Computed values

Ho5Tl3 in P63/mcm | r2SCAN | density of states at the Fermi level 1.03 per eV per atom
PdNbAs2 in Pnma, #62 | r2SCAN | density of states at the Fermi level 0.28 per eV per atom
Nb3Rh3Pd2 in Pmmm | r2SCAN | density of states at the Fermi level 0.76 per eV per atom
Zn6Au4Sc in P-6m2, #187 | r2SCAN | density of states at the Fermi level 0.38 per eV per atom
FeTaZr in Amm2, #38 | r2SCAN | density of states at the Fermi level 0.71 per eV per atom
K6O3Cl in P21/m, #11 | r2SCAN+rVV10 | density of states at the Fermi level 0.63 per eV per atom
SnCo4Sc5 in P4/mmm, #123 | r2SCAN | density of states at the Fermi level 0.31 per eV per atom
AlRu2Sc in Imm2, #44 | r2SCAN | density of states at the Fermi level 0.52 per eV per atom
Ag5Se2F in Cm, #8 | r2SCAN | density of states at the Fermi level 0.17 per eV per atom
Pt4CeCa in F-43m, #216 | r2SCAN | density of states at the Fermi level 1.04 per eV per atom
SnMg2SrGe in I4mm, #107 | r2SCAN | density of states at the Fermi level 0.24 per eV per atom
Pd5Ba2As3 in Ibam, #72 | r2SCAN | density of states at the Fermi level 0.62 per eV per atom
GaZn5Cu4 in C2/m, #12 | r2SCAN | density of states at the Fermi level 0.27 per eV per atom
Co10FeB3 in Fm-3m, #225 | r2SCAN | density of states at the Fermi level 0.95 per eV per atom
AlMnCa2Se5 in Cmc21, #36 | r2SCAN | density of states at the Fermi level 0.19 per eV per atom
AlIrCoTi in F-43m, #216 | r2SCAN | density of states at the Fermi level 0.28 per eV per atom
Ti2Se3 in P-31c, #163 | r2SCAN | density of states at the Fermi level 0.32 per eV per atom
PdLaP in I41md, #109 | r2SCAN | density of states at the Fermi level 0.35 per eV per atom
NiSmB4 in I4/mmm, #139 | r2SCAN | density of states at the Fermi level 0.29 per eV per atom
Al6Fe6Hf in Immm, #71 | r2SCAN | density of states at the Fermi level 0.41 per eV per atom
SnIn3Rh4 in I4/mmm, #139 | r2SCAN | density of states at the Fermi level 0.32 per eV per atom
HfCuSr2Se5 in Cmc21, #36 | r2SCAN+rVV10 | density of states at the Fermi level 0.37 per eV per atom
Be5Pd6Li in Immm, #71 | r2SCAN | density of states at the Fermi level 0.23 per eV per atom
RuZr4N2 in Cmcm, #63 | r2SCAN | density of states at the Fermi level 0.48 per eV per atom
LaCa14Sr in P4/mmm, #123 | r2SCAN | density of states at the Fermi level 0.98 per eV per atom
Ir7Hf3Si4 in C2/m, #12 | r2SCAN | density of states at the Fermi level 0.37 per eV per atom
Ga5Ag3La2 in Ibam, #72 | r2SCAN | density of states at the Fermi level 0.43 per eV per atom
HfTeS in C2/m, #12 | r2SCAN+rVV10 | density of states at the Fermi level 0.093 per eV per atom
Al11Mg18 in Cm, #8 | r2SCAN | density of states at the Fermi level 0.30 per eV per atom
Nb3MnTe6 in P6322, #182 | r2SCAN+rVV10 | density of states at the Fermi level 0.45 per eV per atom
Co2MgLa8 in C2/m, #12 | r2SCAN | density of states at the Fermi level 0.95 per eV per atom
Al2CuCr in P4/mmm, #123 | r2SCAN | density of states at the Fermi level 0.27 per eV per atom